Compound  Method  Remark  log10(k_des/s⁻¹) at 200 °C  log10(k_des/s⁻¹) at 300 °C  log10(k_des/s⁻¹) at 400 °C
Mo(111) with adsorbed cyclo-CH2CH2CH2CH2CH2  detailed balance with unit sticking on r2SCAN+rVV10//rev-vdW-DF2  the same calculation in rev-vdW-DF2 missed its lab check on binding energies  8.8  9.9  10.7